DFT results

[r2SCAN meta-GGA] F_i in an a-HfO₂ stack between TiN(001) electrodes with 5.2 O/nm² in excess, 2.3 Å inside the electrode from interface 1, 8.6×10¹³ per cm² (remark: one site in one model; the defect moves or rebonds away from this site; only metastable here; includes a wider rearrangement of the stack; not checked against measurements): formation energy at the Fermi energy of the electrode, using the F₂ molecule as the chemical potential reference = 1.16 eV
[r2SCAN meta-GGA] V_O in an Ru(0001)/a-SiO₂/Ru(0001) stack with 1.1 extra O atoms per nm², 8.0 Å from the electrode's outer plane at interface 2, in the amorphous SiO2, at a site bonded to 2 Si, 10.5×10¹³ per cm² (remark: one site in one model; not checked against measurements): formation energy at the Fermi energy of the electrode, using the O₂ molecule as the chemical potential reference = 5.71 eV, ΔE_scav for O from this site to an interstitial position in the bulk-like part of the electrode (< 0 favourable) = 6.65 eV, ΔE_seg of O from this site to the nearer interface (negative = favourable) = 2.69 eV
[HSE06 hybrid DFT] oxygen vacancy in a stack of a-Al₂O₃ between two TaN(001) electrodes, 7.1 Å from the electrode's outer plane at interface 1, in the amorphous Al2O3, at a site bonded to 3 Al, 8.0×10¹³ per cm² (remark: one site in one model; not checked against measurements): formation energy at the Fermi energy of the electrode, using the O₂ molecule as the chemical potential reference = 6.43 eV, ΔE_seg of O from this site to the nearer interface (negative = favourable) = 1.39 eV
[DFT (PBEsol)] La on Hf's site in a stack of monoclinic HfO₂(001) between Ti₃AlC(001) electrodes, 2.8 Å from the electrode's outer plane at interface 1, at a site bonded to 6 O, 7.5×10¹³ per cm² (remark: one site in one model; not checked against measurements): E^f(EF = EF,electrode) with μ_La from dhcp La and μ_Hf from hcp Hf = -0.88 eV